First-principles data

Crystal	Case	Theory	Remark	Electron affinity [eV]
ordered InCl0.5Br0.5	ultrathin sheet, biaxial strain ε∥ = +1%	GGA-PBEsol	doubtful	2.75
Bi2As2SeTe5	ultrathin sheet, at the lattice parameters of Bi2Sb2SeTe5	LDA	doubtful	4.80
InS	ultrathin sheet	GGA-PBEsol	-	4.47
BiSbSeTe2	ultrathin sheet, biaxial strain ε∥ = -1%	SCAN	-	4.39
TiSnTeSSe2	ultrathin sheet, biaxial strain ε∥ = +0.5%	HSE	doubtful: the step to a band edge, which was taken from another method's bands, may not hold here	5.62
TlGaSSe	ultrathin sheet	GGA-PBEsol	doubtful	4.61
Sb2Se2Te	sheet, +2.25% biaxial strain in its plane	HSE06+D3(BJ)	doubtful	5.04
BiSbSe3	ultrathin sheet	GGA-PBE	-	5.05
Bi2As2SeS3Te2	sheet	HSE	doubtful	4.88
BN	ultrathin sheet	HSE06@PBE	-	0.98
GeBiSbTe4	sheet	WC	-	4.14
AlGa5Se6	sheet	r²SCAN	doubtful	3.64